DFT results

At the r²SCAN+D3(BJ) level, Sc<sub>2</sub>Sb<sub>2</sub>S<sub>3</sub>Te<sub>3</sub> in #10 shows an average distance from the Sc site to its 6 nearest neighbors of 2.763 angstrom.